crystal	method	remark	result
CuCrO2(1-102) deposited on cubic GeTe(100)	r²SCAN+rVV10 with HSE06 band edges	-	VBO (CuCrO2 relative to GeTe) -1.05 eV; CBO (CuCrO2 relative to GeTe) 1.93 eV
Ba2MgWO6(100) deposited on BaSrTi2O6(110) [perovskite (100)]	r²SCAN+rVV10 with HSE06 band edges	-	VBO (Ba2MgWO6 relative to BaSrTi2O6) -0.47 eV; CBO (Ba2MgWO6 relative to BaSrTi2O6) 0.51 eV
SiO2(100) [P41212] deposited on Sr2ZnN2(110)	r²SCAN+rVV10 with HSE06 band edges	-	VBO (SiO2 relative to Sr2ZnN2) -3.37 eV; CBO (SiO2 relative to Sr2ZnN2) 2.57 eV
InGa3N4(010) [wurtzite (11-20)] deposited on K3As(10-10)	r²SCAN+rVV10 with HSE06 band edges	-	VBO (InGa3N4 relative to K3As) -1.75 eV; CBO (InGa3N4 relative to K3As) -0.30 eV
Cmc21 Si2N2O(110) on R-3m RbErS2(10-14)	r²SCAN+rVV10 with HSE06 band edges	4f levels left out	VBO (Si2N2O relative to RbErS2) -1.14 eV; CBO (Si2N2O relative to RbErS2) 2.35 eV
I4/mmm PbF4(001) on P3121 BaZnO2(01-12)	r²SCAN+rVV10 with HSE06 band edges	-	VBO (PbF4 relative to BaZnO2) -2.95 eV; CBO (PbF4 relative to BaZnO2) -3.17 eV
P63/m LaBr3(10-10) on Pnnm RuP2(010)	r²SCAN+rVV10 with HSE06 band edges	-	VBO (LaBr3 relative to RuP2) -1.35 eV; CBO (LaBr3 relative to RuP2) 2.01 eV
ZnTe(100) deposited on InGaAs2(001) [zincblende (100)], lattice match 4	HSE06 hybrid DFT	not checked against measurements	VBO (ZnTe relative to InGaAs2) 0.11 eV; CBO (ZnTe relative to InGaAs2) 1.56 eV
AlAs(110) deposited on CdSiAs2(110), lattice match 3	r²SCAN+rVV10 with HSE06 band edges	this method missed its lab check	VBO (AlAs relative to CdSiAs2) -0.35 eV; CBO (AlAs relative to CdSiAs2) 0.18 eV
IrF3(01-12) deposited on GaP(110)	r²SCAN+rVV10 with HSE06 band edges	-	VBO (IrF3 relative to GaP) -0.31 eV; CBO (IrF3 relative to GaP) 0.71 eV
InSb(110) deposited on InGaSb2(100) [zincblende (110)]	HSE06 hybrid DFT	not checked against measurements	VBO (InSb relative to InGaSb2) -0.06 eV; CBO (InSb relative to InGaSb2) -0.09 eV
ThOTe(001) deposited on TbPO4(110)	r²SCAN+rVV10 with HSE06 band edges	4f levels left out	VBO (ThOTe relative to TbPO4) 3.07 eV; CBO (ThOTe relative to TbPO4) -4.30 eV